Q: What does ωB97M-V//ωB97X-D3(BJ) give for the gas-phase dissociative ionization e⁻ + n-Si4H10 → SiH3SiHSiH2SiH3 + H⁺ + 2 e⁻ (parent molecule: tetrasilane) (remark: not checked against measurements)?
A: The thermodynamic energy threshold E_thr at 0 K is 17.12 eV.

Q: What does ωB97M-V//ωB97X-D3(BJ) give for the gas-phase dissociative ionization e⁻ + SiI(NMe2)2 → SiI(NMe2) + NMe2⁺ + 2 e⁻ (remark: not checked against measurements; a ground state's spin is unsure; the ion is taken intact, though it has a lower isomer)?
A: The thermodynamic energy threshold E_thr at 0 K is 10.73 eV.